First-principles data

[r2SCAN+D3(BJ)] InSbSSe2 in P3m1, +0.5% uniaxial strain along [11-20]: mean atomic volume = 25.4 Å^3/atom